- TlAgThBr₆ (space group #163): r²SCAN+rVV10 electrons per atom (filled shells, Th 5f) 0.6, band centre from the valence band top (filled shells, Th 5f) -1.76 eV, electrons per atom (filled shells, Br 4p) 5.3, band centre from the valence band top (filled shells, Br 4p) -2.25 eV
- Hg₂Mn₃O₈ (space group #12): HSE06 sizes of the largest moments within atomic spheres (Mn) 2.69 μB
- CsBC₄N₄ (space group #88): r2SCAN electron density of states mass 16 m_e, effective density of conduction states at 300 K 1.7e+21 per cm³, distance to the next conduction band 0.00 eV, hole mass 14 m_e, hole density of states mass 14 m_e, effective density of valence states at 300 K 1.3e+21 per cm³
- Y6Co2Ge (space group Immm): r2SCAN log moment slope with log volume 3.81, hydrostatic bulk modulus 57.0 GPa
- SrMn₆O₁₁ (space group #36): r²SCAN+U shifted to the HSE06 gap refractive index at long wavelengths 2.74, electronic permittivity 7.49, refractive index at 589 nm 4.01, birefringence at long wavelengths 0.276, birefringence at 589 nm 0.970, onset of direct absorption at 1 per μm 1.65 eV
- HfZr₂Au (space group #99): r2SCAN width of hyperbolic range 0.00 eV, mean interband ε2 from 800 to 2500 nm 47
- Ni₇Cu₃ (space group #12): r2SCAN states at the Fermi level 0.78 per eV per atom
- Li₂UO₃ (space group #65): HSE06 theoretical least direct gap 2.75 eV
- C₁₂H₁₀Br₄Hg₂N₄ (space group #2): r²SCAN with spin–orbit coupling valence spin splitting 0.00 meV, valence spin splitting coefficient α 0.00 eV Å, conduction spin splitting 0.00 meV, conduction spin splitting coefficient α 0.00 eV Å
- MnPt₅ (space group #65): r2SCAN formation energy -0.4 eV per atom
- Sc₃Mg₂Ru (space group #123): r2SCAN mean Bader basin volume (Sc) 15.0 Å³, mean Bader basin volume (Mg) 24.9 Å³, mean Bader basin volume (Ru) 32.6 Å³
- Cs2NpCl4F2 (space group C2/m): r²SCAN+rVV10 hole mass (along b) 28 m_e
- Ba₂Pd₃PtGa₄ (space group #115): r2SCAN interband ε2 (0.5 eV) 90, interband ε2 (0.75 eV) 59, interband ε2 (1 eV) 34, interband ε2 (1.25 eV) 24, interband ε2 (1.5 eV) 23, interband ε2 (2 eV) 11
- neptunium sesquicarbide (Np₂C₃) (space group #220): r2SCAN mean Bader charge (Np) 1.61 e, mean Bader charge (C) -1.07 e
- V₆O₅F₁₉ (space group #1): r²SCAN+U+rVV10 bulk modulus 30 GPa
- Sc6Mg3O (space group R-3m): r2SCAN states at the Fermi level 0.85 per eV per atom
- Cs₃Er₂YS₆ (space group #12): r²SCAN+rVV10 shifted to the HSE06 gap refractive index at long wavelengths 2.17, electronic permittivity 4.72, refractive index at 589 nm 2.27, birefringence at long wavelengths 0.049, birefringence at 589 nm 0.061, Abbe number 16
- Ti4GaAl (space group C2/m): r2SCAN elastic constant (C44) 109 GPa, elastic constant (C55) 60.3 GPa, elastic constant (C66) 115 GPa, elastic constant (C15) 2.0 GPa, elastic constant (C25) 4.4 GPa, elastic constant (C35) -14.1 GPa
- BaPt(CN)₄·4H₂O (space group #15): r²SCAN+rVV10 shifted to the HSE06 gap refractive index at long wavelengths 1.88, electronic permittivity 3.53, birefringence at long wavelengths 0.215, birefringence at 589 nm 2.102, onset of direct absorption at 1 per μm 2.02 eV, theoretical onset above band gap 0.00 eV; vs measured: refractive index 1.6704 (monoclinic, yellow, at 589.6 nm)
- Ba2AuIn4Ga3 (space group P-4m2): r2SCAN colour CIELAB (L*) 81, colour CIELAB (a*) 1, colour CIELAB (b*) 0.00, colour CIELAB (C*) 1
- Ho3Ru2Ge3 (space group Cmcm): r2SCAN electrons per atom (filled shells, Ho 5d) 2.1, band centre from the Fermi level (filled shells, Ho 5d) -2.32 eV, electrons per atom (filled shells, Ru 4d) 7.4, band centre from the Fermi level (filled shells, Ru 4d) -2.20 eV, electrons per atom (filled shells, Ge 4s) 1.3, band centre from the Fermi level (filled shells, Ge 4s) -8.97 eV
- BaSbO₃ (space group #12): r2SCAN density 6.68 g/cm³
- Cs₂Li₂US₄ (space group #12): r²SCAN+rVV10 quadrupole coupling size (Li) 0.053 MHz, highest NQR line (Li) 0.030 MHz
- Y2PdPt (space group P21/m): r2SCAN field gradient Vzz (Pd) -6.39 ×10²¹ V/m², field gradient's asymmetry (Pd) 0.40, quadrupole coupling size (Pd) 102 MHz, highest NQR line (Pd) 29.7 MHz
- Ba₂Au₃SnSb₄ (space group #115): r²SCAN+rVV10 permittivity at 633 nm (ε1) 0.95, permittivity at 633 nm (ε2) 19
- Ca₅Ge₃H (space group #140): r2SCAN states at the Fermi level 0.45 per eV per atom
- BaNbTeO₆ (space group #163): r2SCAN absorption of a small sphere in water (400 to 700 nm) 9.7 μm²/μm³, absorption of a small sphere in water (700 to 1350 nm) 1.5 μm²/μm³
- C₁₂H₁₈MnO₁₄S₂ (space group #2): r²SCAN+U+rVV10 electrons per atom (filled shells, O 2p) 4.9, band centre from the valence band top (filled shells, O 2p) -4.80 eV, electrons per atom (filled shells, S 3p) 3.7, band centre from the valence band top (filled shells, S 3p) -4.09 eV
- Er₃O₂F₅ (space group #62): r2SCAN mean Bader charge (Er) 2.29 e, mean Bader charge (O) -1.39 e, mean Bader charge (F) -0.82 e
- C₁₆H₁₆Se₂ (space group #14): r²SCAN+rVV10 distance to the next valence band 0.00 eV
- Cu2SO4 (space group Fddd): r²SCAN+rVV10 bulk modulus 72 GPa
- Sc6C2AsSe3 (space group C2/m): r2SCAN shear modulus 74.2 GPa, Young's modulus 180 GPa, Poisson ratio 0.21, density 4.72 g/cm³, hydrostatic bulk modulus 105 GPa, universal anisotropy index 0.08